Simulation summary

Q: What does B3LYP-D4/C-PCM give for Ge-H bond cleavage in Ge(SiH3)3-H, a SiGe cluster model, by aqueous acid hydrolysis with H3O⁺ (3 further explicit waters, etchant at 1 mol/L, direct path with no adduct) (remark: this method missed its lab check; ωB97M-V's barriers for Ge and SiGe are far above those from measured etch rates)?
A: The increase in Gibbs energy at 25 °C across the pair of points setting the barrier in ωB97M-V is 146.9 kJ/mol.

Task: estimate the B3LYP-D4/C-PCM result for Si-Br bond cleavage in Si(SiH3)3-Br (cluster model of halogen-etched Si) by aqueous HF2⁻ (4 further explicit waters, etchant at 1 mol/L, associative path) (remark: this method missed its lab check; rough, as its top isn't a saddle).
Answer: increase in Gibbs energy at 25 °C across the pair of points setting the barrier in ωB97M-V 30.8 kJ/mol